With PET-MAD-S 1.6 (machine-learned potential), we obtain for TiNb4C4 (I4/m) (+2% strain along [110], no Poisson relaxation) a strain energy per atom of 5.765 meV atom⁻¹ and a longitudinal stress in uniaxial tension (+) or compression (−) of 7.505 GPa.
Calculations on Al3B3N4As2 (P3m1) (biaxially strained by -0.5% in the (0001) plane) with rSCAN yield a theoretical band gap of 0.00 eV.
With DFT (r2SCAN), we obtain for Cs2U2O7 (C2/m) a lowest ω_opt(Γ) (< 0 if imaginary) of 43.03 1/cm, an average electronic part of the relative permittivity of 3.708 and a zero-frequency electronic refractive index (directional average) of 1.926.
Calculations on LiBa2AgP2 (P-6m2) with SOGGA11 yield an orientationally averaged effective hole mass (harmonic average) of 0.180 m_0, a G_Hill of 28.02 GPa, a VRH-averaged elastic modulus E of 67.47 GPa, an elastic modulus C11 of 88.15 GPa and an elastic modulus C12 of 24.68 GPa.